## bilayer Mg<sub>3</sub>Si<sub>2</sub>O<sub>5</sub>(OH)<sub>4</sub> (space group 185)
r2SCAN+rVV10 results
vertical distance between the layers' facing surface atoms: 2.12 angstrom